Crystal, Case, Method, Remark, Al 2p3/2 core-electron binding energy (CEBE) from the adsorbate-free substrate's vacuum level on a scale anchored to one measured line [eV]
clean amorphous Al2O3, "surface Al atom (bonded to 4 O; 2.4 Å below the adsorbate-free surface's top heavy atom) beside reacted TiCl4 (split into Cl3Ti (on Al and O) and Cl (on Al)), 0.90 nm⁻² coverage", PBEsol ΔSCF on r2SCAN+rVV10 geometries, "its lab check passed, but had no case like this; one small patch, and a learned potential made the glass; its calibration, in a metal, may not carry over; other products may be lower", 80.16